DFT results

When the (100) surface of Ag4Zn2Ga5 [C2/m] (9.5 Å film) is calculated with HSE, the calculated energy band gap is 0.00 eV.
We ran OFR2 on manganese mononitride [I4/m] and found that its calculated energy band gap is 0.00 eV.
We ran HISS on the (010) surface of AgCuO2 [P21/c] (6.5 Å film) and found that its calculated energy band gap is 0.70 eV.
We ran HSE on ZrTi5Pt4Ni2 [Pm] and found that its calculated energy band gap is 0.00 eV.
When YNi4Sb2 [P42/mnm] is calculated with HISS+SOC, the calculated energy band gap is 0.00 eV.
We ran HSE on the (100) surface of CoPdAs6 [C2/m] (8.4 Å film) and found that its calculated energy band gap is 0.00 eV.
When K4MgCdSn2 [P-6m2] is calculated with r2SCAN+rVV10, the calculated energy band gap is 0.00 eV.
We ran GGA-PBEsol on La4SbSe2S [Fmmm] and found that its calculated energy band gap is 0.00 eV.
When a (110) slab of MgTiCuIn (about 11 Å thick, with Sn for the outermost In) is calculated with HSE, the calculated energy band gap is 0.00 eV.
We ran HSE on the (110) surface of SrCaSi [F-43m] (12.9 Å film) and found that its calculated energy band gap is 0.66 eV.
We ran HSE on the (010) facet of La2AgF8 [C2/m] (11.3 Å film) and found that its calculated energy band gap is 0.00 eV.
When Hf3Zr2S5Se5 [Cm] is calculated with r2SCAN+rVV10, the calculated energy band gap is 0.88 eV.